Simulation summary

LiRaH3 [Pm-3m], carriers: holes
functional: a thermal average over PBEsol's bands (fitted to HSE06's)
holes' conductivity mass on HSE06's bands: 0.471 mₑ

lead(II) iodide [P6₃/mmc, no. 194], carriers: holes
functional: a thermal average over PBEsol's bands (fitted to HSE06's, with spin-orbit coupling)
holes' conductivity mass on HSE06's bands: 1.356 mₑ

Ra₂AuBi [Fm-3m, no. 225], carriers: holes
functional: a thermal average over PBEsol's bands (fitted to HSE06's, with spin-orbit coupling)
holes' conductivity mass on HSE06's bands: 0.312 mₑ

Li₂Al₂Te₃Se [C2, no. 5], carriers: holes
functional: a thermal average over PBEsol's bands (fitted to HSE06's, with spin-orbit coupling)
holes' conductivity mass on HSE06's bands: 0.714 mₑ

LiCoS₂ [P-3m1, no. 164], carriers: holes
functional: a thermal average over PBEsol's bands (fitted to HSE06's)
holes' conductivity mass on HSE06's bands: 0.359 mₑ

CsAu₃S₂ [P-3m1, no. 164], carriers: holes
functional: a thermal average over PBEsol's bands (fitted to HSE06's, with spin-orbit coupling)
holes' conductivity mass on HSE06's bands: 0.561 mₑ

gold(I) sulfide [Pbcm, no. 57], carriers: holes
functional: a thermal average over PBEsol's bands (fitted to HSE06's, with spin-orbit coupling)
holes' conductivity mass on HSE06's bands: 0.426 mₑ

lithium hydride [P6₃/mmc, no. 194], carriers: holes
functional: a thermal average over PBEsol's bands (fitted to HSE06's)
holes' conductivity mass on HSE06's bands: 0.475 mₑ